Relaxed structures from a DFT study of interstitial O near the interface of monoclinic HfO2(001) on amorphous SiO2

They can include metastable forms and reference structures, such as a clean host or a free molecule. Learned potentials proposed many of the starting structures, and made any amorphous part.

A periodic cell (Hf50O179Si39, charge +1, net moment 1 μB), relaxed in HSE06:
268
Lattice="11.4649 0 0 0.1224 11.5557 0 0 0 26.6217" pbc="T T T"
O 10.485 1.824 0.107
O 0.538 4.07 0.053
O 2.852 8.639 0.075
O 7.936 8.858 0.112
O 3.446 11.334 0.114
O 1.193 6.721 0.25
O 6.157 4.155 0.31
O 2.796 2.308 0.53
O 9.624 5.275 0.514
O 0.575 9.301 0.546
O 7.438 0.254 0.641
O 5.45 7.026 0.743
Hf 5.666 11.415 0.697
Hf 3.542 6.778 0.923
Hf 9.984 9.007 0.988
Hf 0.779 2.22 1.219
Hf 7.756 4.48 1.254
Hf 9.115 0.777 1.409
Hf 4.716 3.196 1.366
Hf 0.117 5.57 1.589
Hf 2.397 10.09 1.552
Hf 6.811 7.996 1.667
O 1.189 0.305 1.795
O 8.3 2.675 1.826
O 3.612 4.908 1.769
O 5.846 9.729 1.907
O 10.619 7.338 2.023
O 5.456 1.457 2.352
O 10.121 10.683 2.425
O 0.897 3.766 2.546
O 7.737 6.165 2.463
O 3.269 8.348 2.567
O 10.814 1.737 2.74
O 8.607 8.661 2.726
O 6.297 4.017 2.828
O 3.849 10.956 2.792
O 1.646 6.255 2.853
O 3.534 2.845 3.228
O 10.306 5.098 3.232
O 8.131 0.546 3.295
O 1.249 9.73 3.295
O 5.875 7.569 3.487
Hf 7.135 2.282 3.678
Hf 2.612 4.607 3.69
Hf 9.483 6.956 3.707
Hf 4.824 9.334 3.745
Hf 0.325 11.542 3.655
Hf 3.957 1.05 4.023
Hf 10.848 3.338 4.15
Hf 1.757 7.918 4.136
Hf 8.656 10.289 4.101
Hf 6.306 5.682 4.163
O 1.928 0.779 4.42
O 8.845 3.026 4.512
O 4.312 5.379 4.486
O 6.644 10.016 4.469
O 11.215 7.55 4.582
O 5.847 1.299 5.033
O 1.292 3.619 5.107
O 8.203 5.915 5.12
O 10.537 10.533 5.067
O 3.632 8.232 5.168
O 11.141 1.45 5.338
O 6.592 3.761 5.384
O 2.058 6.055 5.43
O 8.937 8.368 5.375
O 4.362 10.696 5.365
O 3.586 2.028 5.911
O 8.271 11.281 5.936
O 10.487 4.371 5.963
O 1.361 8.936 5.966
O 5.949 6.578 6.053
Hf 1.586 1.721 6.274
Hf 8.47 4.046 6.334
Hf 10.839 8.608 6.341
Hf 6.272 10.946 6.29
Hf 3.926 6.341 6.363
Hf 9.895 0.407 6.707
Hf 5.316 2.732 6.702
Hf 0.759 5.046 6.779
Hf 7.691 7.335 6.782
Hf 3.106 9.637 6.754
O 8.961 2.226 7.132
O 4.354 4.512 7.142
O 6.693 9.103 7.107
O 2.117 11.415 7.051
O 11.309 6.839 7.247
O 6.202 1.036 7.66
O 1.643 3.341 7.716
O 10.877 10.266 7.668
O 8.558 5.646 7.773
O 3.988 7.933 7.778
O 0.096 1.28 7.947
O 4.778 10.503 7.947
O 7.008 3.615 7.987
O 2.441 5.895 8.049
O 9.347 8.186 8.022
O 8.829 0.08 8.521
O 4.284 2.413 8.542
O 11.156 4.694 8.64
O 2.039 9.291 8.604
O 6.652 7.023 8.694
Hf 7.904 1.863 8.89
Hf 5.664 8.791 8.936
Hf 1.076 11.103 8.871
Hf 3.32 4.169 8.95
Hf 10.226 6.503 9.058
Hf 4.701 0.583 9.281
Hf 9.375 9.824 9.343
Hf 0.15 2.868 9.362
Hf 7.09 5.189 9.422
Hf 2.474 7.484 9.425
O 2.704 0.248 9.656
O 7.387 9.559 9.705
O 9.63 2.433 9.87
O 5.068 4.883 9.871
O 0.504 7.112 9.946
O 11.265 10.094 10.235
O 6.58 0.84 10.256
O 2.035 3.115 10.296
O 8.951 5.374 10.394
O 4.381 7.724 10.42
O 0.462 0.962 10.537
O 7.324 3.287 10.519
O 5.154 10.21 10.527
O 2.781 5.568 10.647
O 9.631 7.934 10.704
O 4.316 1.587 11.088
O 8.977 10.96 11.123
O 2.092 8.764 11.196
O 11.274 3.792 11.283
Hf 2.323 1.153 11.518
O 6.694 6.09 11.524
Hf 9.218 3.635 11.574
Hf 4.7 5.906 11.633
Hf 7.081 10.482 11.58
Hf 11.463 8.344 11.694
Hf 10.618 0.022 11.848
Hf 6.123 2.21 11.787
Hf 1.608 4.47 11.983
Hf 3.971 9.441 11.959
O 7.465 8.753 12.341
O 3.002 11.048 12.293
Hf 8.367 7.035 12.368
O 4.964 3.837 12.533
O 1.56 7.308 12.613
O 9.638 1.667 12.803
O 10.956 9.894 12.752
O 7.206 0.697 12.865
O 2.534 2.832 12.869
O 7.618 3.099 13.016
O 0.718 0.652 13.148
O 9.41 4.951 13.061
O 10.449 7.143 13.136
O 4.139 7.69 13.063
O 5.463 10.502 13.103
O 3.205 5.448 13.217
O 0.58 5.08 13.523
O 4.772 1.558 13.627
Si 8.244 1.736 13.637
Si 3.988 3.037 13.584
Si 2.789 6.957 13.638
Si 10.605 5.665 13.896
Si 5.055 0.029 14.28
O 8.074 6.914 14.34
O 1.629 9.848 14.294
Si 0.859 11.304 14.487
O 3.832 3.487 15.08
O 2.379 7.434 15.12
O 3.963 11.019 15.133
O 10.831 11.035 15.098
O 8.205 1.734 15.251
O 6.195 0.243 15.376
O 10.475 5.376 15.482
O 8.996 9.094 15.497
Si 1.634 8.817 15.558
O 1.569 0.455 15.706
Si 8.251 7.657 15.747
O 11.547 8.607 15.913
Si 10.378 9.746 15.987
Si 6.909 1.413 16.22
Si 2.913 11.146 16.347
O 5.973 2.735 16.404
O 6.808 7.877 16.404
Si 4.577 3.574 16.509
O 2.422 9.634 16.722
O 4.746 5.155 16.75
O 9.071 6.866 16.925
Si 10.29 5.817 17.035
O 0.192 6.509 17.548
O 10.256 10.24 17.495
O 3.423 0.337 17.613
O 3.555 2.959 17.584
O 4.604 7.719 17.621
O 7.264 0.806 17.662
Si 6.103 8.347 17.763
O 6.31 9.939 17.827
Si 4.236 6.164 17.919
O 10.017 4.648 18.165
O 2.665 6.025 18.163
Si 3.104 1.685 18.462
Si 7.07 11.101 18.657
O 1.529 1.702 18.79
Si 1.21 6.288 18.778
Si 10.057 10.503 19.058
O 5.064 5.673 19.211
O 6.683 7.746 19.162
O 8.473 10.669 19.323
O 10.778 0.265 19.434
Si 10.703 4.322 19.636
O 0.701 5.016 19.63
O 1.215 7.582 19.723
O 4.007 1.715 19.783
O 6.04 11.463 19.827
Si 0.344 1.423 19.864
O 10.913 2.757 19.949
O 10.592 9.236 19.913
Si 6.179 6.486 20.041
O 7.431 5.535 20.353
Si 0.54 8.768 20.549
O 1.545 10.033 20.497
Si 5.133 1 20.68
O 9.849 4.917 20.882
O 6.252 2.014 21.216
O 1.083 0.966 21.258
O 5.446 6.892 21.435
O 3.566 11.028 21.433
Si 8.419 5.155 21.572
Si 1.929 11.115 21.632
O 4.357 0.406 22.019
O 5.289 4.276 21.983
O 0.352 8.354 22.107
O 7.858 3.808 22.315
Si 6.379 3.139 22.351
Si 5.059 5.779 22.543
O 8.397 6.378 22.657
O 3.567 5.857 23.1
O 1.43 10.551 23.075
Si 0.545 9.223 23.454
O 6.024 2.406 23.768
O 6.059 5.944 23.798
Si 7.454 6.708 23.951
O 10.574 9.675 24.013
O 7.16 8.257 24.244
O 10.195 0.645 24.331
O 1.733 4.633 24.349
O 11.237 2.968 24.422
Si 3.24 5.152 24.528
O 3.499 1.435 24.586
O 1.228 8.35 24.625
O 8.191 10.556 24.573
Si 4.813 2.401 24.829
O 10.744 5.495 24.766
Si 9.748 10.771 24.838
O 4.196 3.883 24.862
Si 0.353 4.338 25.061
Si 11.104 1.598 25.216
O 8.174 6.07 25.258
Si 7.246 9.467 25.319
O 1.136 1.093 25.724
O 3.447 6.17 25.708
Si 9.698 6.199 25.77
O 5.888 10.181 25.76
Si 2.779 1.108 25.995
O 10.166 7.692 26.058
Si 1.343 8.199 26.218
O 5.216 1.828 26.32
O 9.953 10.767 26.453

A periodic cell (Hf50O178Si39), relaxed in r2SCAN:
267
Lattice="11.4649 0 0 0.1224 11.5557 0 0 0 26.6217" pbc="T T T"
O 2.983 8.372 -0.002
O 10.508 1.737 0.051
O 1.311 6.536 0.095
O 7.981 8.854 0.14
O 3.397 11.169 0.139
O 6.128 3.94 0.277
Hf 3.672 6.392 0.443
O 9.568 5.195 0.526
O 5.542 6.901 0.52
O 0.67 9.155 0.535
O 2.794 2.363 0.58
O 7.459 0.169 0.709
Hf 5.664 11.329 0.856
Hf 10.01 8.927 1.007
Hf 0.819 2.098 1.154
Hf 7.713 4.37 1.247
Hf 9.154 0.72 1.426
Hf 4.714 3.04 1.399
Hf 0.146 5.47 1.55
Hf 2.446 9.984 1.546
Hf 6.818 7.853 1.637
O 3.65 4.87 1.741
O 1.225 0.221 1.808
O 8.335 2.607 1.834
O 5.861 9.558 1.921
O 10.662 7.254 1.981
O 7.739 6.071 2.446
O 10.135 10.591 2.409
O 5.555 1.39 2.475
O 0.923 3.69 2.477
O 3.262 8.35 2.609
O 10.829 1.66 2.724
O 8.621 8.561 2.711
O 3.944 10.932 2.748
O 6.319 3.946 2.839
O 1.594 6.178 2.852
O 3.553 2.783 3.245
O 10.328 5.025 3.199
O 8.191 0.494 3.334
O 1.232 9.671 3.273
O 5.862 7.458 3.438
Hf 7.166 2.219 3.724
Hf 2.627 4.572 3.668
Hf 9.515 6.877 3.697
Hf 4.834 9.246 3.739
Hf 0.36 11.487 3.657
Hf 3.997 0.989 4.063
Hf 10.884 3.276 4.12
Hf 1.791 7.863 4.1
Hf 8.675 10.213 4.105
Hf 6.321 5.606 4.17
O 1.962 0.71 4.428
O 8.887 2.98 4.52
O 4.327 5.3 4.497
O 6.664 9.949 4.469
O 11.222 7.504 4.557
O 5.886 1.244 5.09
O 1.324 3.574 5.072
O 8.231 5.862 5.107
O 10.554 10.485 5.058
O 3.665 8.164 5.179
O 11.165 1.408 5.338
O 4.375 10.652 5.348
O 6.622 3.709 5.403
O 2.076 6.018 5.421
O 8.952 8.322 5.376
O 3.611 1.99 5.93
O 10.522 4.335 5.944
O 1.377 8.917 5.91
O 8.29 11.222 5.949
O 5.969 6.542 6.048
Hf 1.602 1.687 6.284
Hf 8.509 4.004 6.341
Hf 10.865 8.574 6.328
Hf 6.286 10.903 6.298
Hf 3.937 6.303 6.378
Hf 9.914 0.362 6.705
Hf 5.334 2.695 6.737
Hf 3.112 9.593 6.738
Hf 0.784 5.016 6.769
Hf 7.709 7.294 6.781
O 8.986 2.187 7.142
O 6.72 9.066 7.113
O 2.148 11.396 7.052
O 4.389 4.486 7.163
O 11.327 6.809 7.234
O 6.227 0.996 7.689
O 1.663 3.315 7.708
O 10.894 10.231 7.652
O 8.587 5.61 7.77
O 4.014 7.91 7.783
O 4.79 10.477 7.943
O 0.113 1.252 7.953
O 7.034 3.582 8.01
O 9.361 8.153 8.039
O 2.455 5.878 8.052
O 8.848 0.046 8.537
O 2.007 9.252 8.509
O 4.288 2.389 8.564
O 11.157 4.667 8.624
O 6.675 6.992 8.696
Hf 7.928 1.832 8.913
Hf 5.679 8.768 8.947
Hf 1.101 11.072 8.876
Hf 3.332 4.172 8.98
Hf 10.246 6.479 9.06
Hf 4.721 0.554 9.296
Hf 0.169 2.858 9.367
Hf 7.11 5.165 9.43
Hf 9.387 9.791 9.356
Hf 2.505 7.519 9.454
O 2.721 0.206 9.686
O 7.398 9.515 9.733
O 9.648 2.409 9.893
O 5.101 4.859 9.881
O 0.532 7.08 9.93
O 11.264 10.089 10.219
O 6.604 0.811 10.279
O 2.025 3.143 10.309
O 8.969 5.36 10.408
O 4.434 7.701 10.408
O 0.469 0.958 10.538
O 7.344 3.267 10.548
O 5.147 10.206 10.528
O 2.83 5.571 10.651
O 9.686 7.902 10.739
O 4.331 1.594 11.093
O 2.119 8.84 11.107
O 8.976 10.933 11.152
O 11.261 3.854 11.273
Hf 2.323 1.192 11.523
O 6.72 6.096 11.54
Hf 9.225 3.621 11.597
Hf 4.715 5.906 11.634
Hf 7.064 10.451 11.609
Hf 0.118 8.261 11.7
Hf 6.139 2.184 11.803
Hf 10.754 11.527 11.827
Hf 3.851 9.464 11.908
Hf 1.555 4.579 12.04
Hf 8.415 7.023 12.364
O 7.519 8.744 12.374
O 3.046 11.145 12.394
O 5.011 3.837 12.514
O 1.46 6.891 12.578
O 11.037 9.847 12.737
O 9.65 1.643 12.82
O 2.538 2.881 12.85
O 7.215 0.665 12.907
O 4.007 7.734 13.034
O 0.72 0.699 13.12
O 7.618 3.074 13.06
O 9.352 4.948 13.105
O 5.474 10.497 13.116
O 10.484 7.09 13.177
O 3.287 5.407 13.286
Si 3.991 3.081 13.552
Si 2.712 6.9 13.596
O 4.769 1.581 13.652
Si 8.257 1.708 13.66
O 0.479 4.794 13.679
Si 10.591 5.607 13.936
Si 5.049 0.033 14.269
O 1.627 9.878 14.28
O 8.071 6.982 14.371
Si 0.877 11.354 14.445
O 3.844 3.53 15.058
O 2.277 7.436 15.077
O 10.836 11.139 15.063
O 3.98 10.995 15.161
O 8.204 1.714 15.293
O 6.157 0.262 15.422
O 8.96 9.268 15.426
O 10.396 5.46 15.549
Si 1.59 8.835 15.529
O 1.581 0.486 15.685
Si 8.241 7.822 15.709
O 11.491 8.704 15.912
Si 10.35 9.869 15.945
Si 6.881 1.438 16.238
Si 2.899 11.142 16.326
O 5.965 2.779 16.422
O 6.809 8.115 16.385
Si 4.573 3.622 16.475
O 2.38 9.637 16.719
O 4.768 5.198 16.763
O 9.094 7.125 16.942
Si 10.27 6.025 17.046
O 3.493 3.017 17.518
O 0.231 6.654 17.524
O 10.201 10.374 17.473
O 3.339 0.352 17.628
O 4.611 7.796 17.604
O 7.184 0.894 17.738
Si 6.08 8.495 17.751
Si 4.287 6.232 17.914
O 6.154 10.093 17.946
O 9.964 4.928 18.248
O 2.712 6.084 18.183
Si 3.042 1.748 18.386
Si 1.261 6.444 18.738
O 1.466 1.804 18.779
Si 6.971 11.225 18.766
Si 9.992 10.641 19.026
O 6.722 7.893 19.123
O 5.141 5.794 19.212
O 10.678 0.44 19.436
O 8.414 10.745 19.361
O 1.337 7.816 19.608
O 3.929 1.792 19.71
Si 10.683 4.586 19.68
O 0.699 5.252 19.677
Si 0.225 1.636 19.781
O 10.857 2.987 19.899
O 10.669 9.441 19.911
O 5.87 0.049 20.011
Si 6.22 6.665 20.042
O 7.508 5.779 20.405
Si 0.613 8.913 20.492
O 1.611 10.268 20.551
Si 5.102 1.301 20.685
O 6.279 2.378 20.928
O 9.904 5.143 20.985
O 0.897 1.204 21.289
O 5.442 7.159 21.394
Si 8.451 5.357 21.647
Si 1.437 11.312 21.726
O 5.374 4.591 21.824
O 0.468 8.45 22.038
O 4.245 1.11 22.08
Si 6.39 3.387 22.192
O 7.893 3.967 22.311
Si 5.018 6.028 22.481
O 8.378 6.519 22.777
O 3.474 6.016 22.92
O 1.311 10.657 23.148
Si 4.264 2.065 23.448
O 3.382 3.427 23.446
O 5.826 2.58 23.496
Si 0.514 9.173 23.487
O 5.941 6.151 23.794
Si 2.996 4.901 24.024
Si 7.38 6.818 24.045
O 10.513 9.563 23.968
O 1.403 4.968 24.111
O 10.395 0.523 24.3
O 11.32 2.871 24.33
O 7.163 8.378 24.277
O 3.544 1.128 24.519
O 1.283 8.332 24.596
O 8.23 10.636 24.638
O 10.438 5.312 24.701
Si 9.808 10.733 24.859
Si 0.215 4.318 24.97
Si 11.267 1.526 25.21
O 8.016 6.124 25.366
Si 7.274 9.547 25.401
O 3.636 5.281 25.451
O 1.285 1.151 25.777
Si 9.586 6.128 25.799
O 5.891 10.198 25.819
O 10.184 7.588 26.037
Si 3.217 1.123 26.129
Si 1.428 8.071 26.206
O 10.059 10.672 26.451
O 4.857 1.502 26.578
O 0.507 4.044 26.563
